DFT results

compound; symmetry; case; method; result
YAl3S6 (yttrium aluminum sulfide); No. 162; -; r2SCAN+rVV10; average volume per atom 22.3 Å³ per atom
barićite (Mg3(PO4)2·8H2O); -; -; r2SCAN+rVV10; average volume per atom 7.8 Å³ per atom
Nb3Rh2As2 (niobium rhodium arsenide); No. 11; -; r2SCAN+rVV10; E_f -0.64 eV atom⁻¹
LaAgRuO4; Pmc21; -; r2SCAN; E_f -1.92 eV atom⁻¹
Sr2IrO5 (strontium iridium oxide); No. 62; -; r2SCAN; "rigidity modulus 56 GPa; Young's modulus (Y) 142 GPa"
RuWO4 (ruthenium tungsten oxide); No. 30; -; r2SCAN; "density 9.17 g/cm^3; cohesive energy per atom 6.04 eV atom⁻¹; electronic density of states at the Fermi level N(E_F) 0.174 per eV per atom"
V8WGe (vanadium tungsten germanide); No. 88; (310)-oriented surface; r2SCAN; surface energy σ 2.71 J/m²
CsK2LiGe2Si2; P212121; -; r2SCAN; E_f -0.26 eV atom⁻¹